{"compound": "ZnCd2HgS4", "space_group": "I-42m", "method": "DFT (r2SCAN)", "onset of strong absorption (10 per μm) [eV]": 2.756, "reflectance at 589 nm [%]": 21.01, "refractive index at 589 nm": 2.664, "extinction coefficient at 589 nm": 0.255, "refractive index at 193 nm": 2.309, "extinction coefficient at 193 nm": 1.748}
{"compound": "AgGaSO", "space_group": "P1", "system": "P1 order with 60% unlike pairs", "method": "GW (G0W0 from r2SCAN)", "remark": "doubtful: a label or description may not fit the structure that was computed", "onset of strong absorption (10 per μm) [eV]": 3.673, "reflectance at 589 nm [%]": 17.17, "refractive index at 589 nm": 2.415, "extinction coefficient at 589 nm": 0.002, "refractive index at 193 nm": 2.380, "extinction coefficient at 193 nm": 1.134}
{"compound": "zinc metatitanate (ZnTiO3)", "space_group": "Pnma", "system": "cell parameters taken from CdTiO3", "method": "evGW@r2SCAN", "onset of strong absorption (10 per μm) [eV]": 4.598, "reflectance at 589 nm [%]": 15.62, "refractive index at 589 nm": 2.307, "extinction coefficient at 589 nm": 0.000, "refractive index at 193 nm": 1.888, "extinction coefficient at 193 nm": 1.606}
{"compound": "Zn2Pb2SeTe3", "space_group": "P-4m2", "method": "GW (G0W0 from HSE06)", "onset of strong absorption (10 per μm) [eV]": 1.946, "reflectance at 589 nm [%]": 32.66, "refractive index at 589 nm": 3.543, "extinction coefficient at 589 nm": 0.637, "refractive index at 193 nm": 1.350, "extinction coefficient at 193 nm": 2.026}
{"compound": "YLaK2O4", "space_group": "P2/m", "method": "DFT-PBEsol", "onset of strong absorption (10 per μm) [eV]": 4.326, "reflectance at 589 nm [%]": 11.76, "refractive index at 589 nm": 2.044, "extinction coefficient at 589 nm": 0.000, "refractive index at 193 nm": 2.211, "extinction coefficient at 193 nm": 1.002}
{"compound": "In2Ge2O5", "space_group": "P-3m1", "method": "hybrid DFT (HSE06)", "onset of strong absorption (10 per μm) [eV]": 2.337, "reflectance at 589 nm [%]": 25.27, "refractive index at 589 nm": 3.013, "extinction coefficient at 589 nm": 0.148, "refractive index at 193 nm": 2.084, "extinction coefficient at 193 nm": 1.889}
{"compound": "HfLa2MgO6", "space_group": "R3", "method": "hybrid DFT (HSE06)", "onset of strong absorption (10 per μm) [eV]": 6.739, "reflectance at 589 nm [%]": 12.35, "refractive index at 589 nm": 2.084, "extinction coefficient at 589 nm": 0.000, "refractive index at 193 nm": 2.754, "extinction coefficient at 193 nm": 0.005}
{"compound": "Nb2HfCaO8", "space_group": "I-4m2", "method": "DFT (r2SCAN)", "onset of strong absorption (10 per μm) [eV]": 4.834, "reflectance at 589 nm [%]": 13.30, "refractive index at 589 nm": 2.148, "extinction coefficient at 589 nm": 0.000, "refractive index at 193 nm": 2.417, "extinction coefficient at 193 nm": 1.006}
{"compound": "Rb2GeClBr3", "space_group": "Immm", "method": "hybrid DFT (HSE06)", "onset of strong absorption (10 per μm) [eV]": 2.216, "refractive index at 589 nm": 2.572, "refractive index at 193 nm": 1.505, "extinction coefficient at 193 nm": 0.836}
{"compound": "HgCdAu4Br8", "space_group": "Amm2", "system": "cell parameters taken from Ag4CdHgBr8", "method": "ωB97X", "onset of strong absorption (10 per μm) [eV]": 7.938, "reflectance at 589 nm [%]": 7.615, "refractive index at 589 nm": 1.762, "extinction coefficient at 589 nm": 0.000, "refractive index at 193 nm": 1.992, "extinction coefficient at 193 nm": 0.000}
{"compound": "Al2SbP", "space_group": "I-42d", "system": "under 1 GPa pressure", "method": "DD-PBE0", "onset of strong absorption (10 per μm) [eV]": 2.833, "reflectance at 589 nm [%]": 29.31, "refractive index at 589 nm": 3.356, "extinction coefficient at 589 nm": 0.125, "refractive index at 193 nm": 1.335, "extinction coefficient at 193 nm": 2.631}
{"compound": "magnesium metasilicate post-perovskite", "method": "hybrid DFT (HSE06)", "onset of strong absorption (10 per μm) [eV]": 8.434, "reflectance at 589 nm [%]": 6.846, "refractive index at 589 nm": 1.709, "extinction coefficient at 589 nm": 0.000, "refractive index at 193 nm": 1.845, "extinction coefficient at 193 nm": 0.000, "lab value": "MgSiO3 (enstatite): refractive index 1.65 (approximate average index)"}